Computed values

When the gas-phase dissociation Te(SH) → Te + SH is calculated with B2GP-PLYP-D3(BJ)//ωB97X-D3(BJ) (remark: not checked against measurements), the bond dissociation energy at 0 K is 2.23 eV.
When the gas-phase dissociation AcOEt → CH3CH2OCO + CH3 (parent molecule: ethyl acetate) is calculated with CCSD(T)//ωB97X-D3(BJ) (remark: not checked against measurements), the bond dissociation energy at 0 K is 3.98 eV.
We ran ωB97M-V//ωB97X-D3(BJ) on the gas-phase dissociation SiH3I → SiH3 + I (remark: not checked against measurements) and found that its bond dissociation energy at 0 K is 3.11 eV.
We ran r²SCAN-D4//ωB97X-D3(BJ) on the gas-phase dissociation InMe3(OH2) → InMe2(OH2) + CH3 (remark: not checked against measurements) and found that its bond dissociation energy at 0 K is 2.51 eV.
When the gas-phase dissociation GaF3(py) → GaF3 + pyridine (py: pyridine) is calculated with PBE0-D3(BJ)//ωB97X-D3(BJ) (remark: not checked against measurements), the bond dissociation energy at 0 K is 1.72 eV.
When the gas-phase dissociation ZrCl2(OMe)2 → ZrCl(OMe)2 + Cl is calculated with ωB97M-V//ωB97X-D3(BJ) (remark: not checked against measurements), the bond dissociation energy at 0 K is 5.09 eV.
When the Pb + F dissociation channel of the isolated PbF molecule is calculated with r²SCAN-D4//ωB97X-D3(BJ) (remark: not checked against measurements; an atom's spin-orbit lowering may be too small), the bond dissociation energy at 0 K is 4.18 eV.
When the gas-phase dissociation SnF4(NMe3) → SnF3(NMe3) + F is calculated with B2GP-PLYP-D3(BJ)//ωB97X-D3(BJ) (remark: not checked against measurements), the bond dissociation energy at 0 K is 4.78 eV.
We ran B2GP-PLYP-D3(BJ)//ωB97X-D3(BJ) on vapor-phase MoF5(OH) splitting into neutral MoF5 and OH fragments (remark: not checked against measurements) and found that its bond dissociation energy at 0 K is 2.94 eV.
We ran r²SCAN-D4//ωB97X-D3(BJ) on the gas-phase dissociation InMe2(OAc) → InMe2 + OAc (remark: not checked against measurements) and found that its bond dissociation energy at 0 K is 4.23 eV.
When SiF2BrI → SiF2Br + I (gas phase) is calculated with ωB97M-V//ωB97X-D3(BJ) (remark: not checked against measurements), the bond dissociation energy at 0 K is 3.23 eV.
When the gas-phase dissociation CrO2(OH) → CrO(OH) + O is calculated with ωB97M-V//ωB97X-D3(BJ) (remark: not checked against measurements; unsure, as CCSD(T) disagrees; the double hybrid and the other functionals disagree), the bond dissociation energy at 0 K is 4.37 eV.
We ran B2GP-PLYP-D3(BJ)//ωB97X-D3(BJ) on the gas-phase dissociation GeMe3Br → GeMe2Br + CH3 (remark: not checked against measurements) and found that its bond dissociation energy at 0 K is 3.34 eV.
We ran B2GP-PLYP-D3(BJ)//ωB97X-D3(BJ) on the gas-phase dissociation SnH2(CO) → SnH2 + CO (remark: not checked against measurements) and found that its bond dissociation energy at 0 K is 0.45 eV.
We ran ωB97M-V//ωB97X-D3(BJ) on GeCl2Br2 → GeCl2Br + Br (gas phase) (remark: not checked against measurements) and found that its bond dissociation energy at 0 K is 3.05 eV.
We ran r²SCAN-D4//ωB97X-D3(BJ) on the gas-phase dissociation Ru(CO)3(py) → Ru(CO)2(py) + CO (py: pyridine) (remark: not checked against measurements) and found that its bond dissociation energy at 0 K is 1.96 eV.
When the gas-phase dissociation MoMe(CO)2 → Mo(CO)2 + CH3 is calculated with ωB97M-V//ωB97X-D3(BJ) (remark: not checked against measurements; a ground state's spin is unsure), the bond dissociation energy at 0 K is 2.58 eV.
When the gas-phase dissociation SnFCl → SnCl + F is calculated with PBE0-D3(BJ)//ωB97X-D3(BJ) (remark: not checked against measurements), the bond dissociation energy at 0 K is 4.96 eV.
We ran CCSD(T)//ωB97X-D3(BJ) on the gas-phase dissociation GeH3Et → GeH3 + C2H5 (remark: not checked against measurements) and found that its bond dissociation energy at 0 K is 3.19 eV.
We ran CCSD(T)//ωB97X-D3(BJ) on the I + H dissociation channel of the isolated HI molecule (remark: not checked against measurements) and found that its bond dissociation energy at 0 K is 2.96 eV.
When RuH(CO)4 → Ru(CO)4 + H (gas phase) is calculated with r²SCAN-D4//ωB97X-D3(BJ) (remark: not checked against measurements), the bond dissociation energy at 0 K is 2.36 eV.
When the gas-phase dissociation 4-MeOC6H4NH2 → C6H6NO (SMILES Nc1ccc([O])cc1) + CH3 (parent molecule: 4-methoxyaniline) is calculated with ωB97M-V//ωB97X-D3(BJ) (remark: not checked against measurements), the bond dissociation energy at 0 K is 2.40 eV.
When GaOCl → GaO + Cl (gas phase) is calculated with B2GP-PLYP-D3(BJ)//ωB97X-D3(BJ) (remark: not checked against measurements), the bond dissociation energy at 0 K is 3.89 eV.
When the Bi + S dissociation channel of the isolated BiS molecule is calculated with ωB97M-V//ωB97X-D3(BJ) (remark: not checked against measurements), the bond dissociation energy at 0 K is 3.30 eV.